{"compound": "AuRhO2", "space_group": "R-3m, rhombohedral", "system": "shear strain of +5.4% between the [1-100] and [0001] directions", "method": "mBJ", "median ħω of optical transitions [eV]": 4.347}